Computed values

formula & space group & functional & result \\
\hline
Ba2 Ca1 Sr2 & No. 71 & DFT-r2SCAN & magnetisation 0.00 T; spin polarisation at Fermi level -24 % \\
Ga1 La3 O1 & No. 123 & DFT-r2SCAN & unscreened plasma energy of free electrons 4.05 eV; least unscreened plasma energy over polarisations 3.08 eV; lowest plasmon 11.94 eV; plasmonic quality −ε1/ε2 at 633 nm 0.50; sunlight absorbed by an opaque piece 35 %; daylight through a 10 nm film 27 % \\
Ru1 Sn1 Y1 & No. 129 & DFT-r2SCAN & volume 23 Å³/atom \\
Au1 Rh5 Zr6 & No. 71 & DFT-r2SCAN & interband ε2 (0.5 eV) 125; interband ε2 (0.75 eV) 50; interband ε2 (1 eV) 31; interband ε2 (1.25 eV) 23; interband ε2 (1.5 eV) 16; interband ε2 (2 eV) 8.8 \\